Computed values

bare TiN(100) versus amorphous SiO2 with 4.1 OH per nm², initial uptake of MoCl5 after the inhibitor butanethiol (100 Pa; a full layer wherever it stays), at 10 Pa precursor by transition-state theory on r2SCAN+rVV10 (no better than guessing on published processes) (remark: this method missed its lab check on sticking probabilities; first steps on ideal surfaces, not a film's selectivity; one patch of a glass that a learned potential made; the limits are for a further step that takes 1 s or no time; the slab has a lower form; this approach missed its lab check on selectivity; uptake on SiO2 may be too low; uptake on TiN(100) is rough) -> lower limit of the base-10 logarithm of the rate of uptake on TiN(100) relative to that on SiO2 at 250 °C -19.4, lower limit of the base-10 logarithm of the rate of uptake on TiN(100) relative to that on SiO2 at 400 °C -16.2, lower limit of the base-10 logarithm of the rate of uptake on TiN(100) relative to that on SiO2 at 550 °C -15.4, log10(r_TiN(100)/r_SiO2) upper bound (250 °C) -15.1, log10(r_TiN(100)/r_SiO2) upper bound (400 °C) -12.0, log10(r_TiN(100)/r_SiO2) upper bound (550 °C) -10.0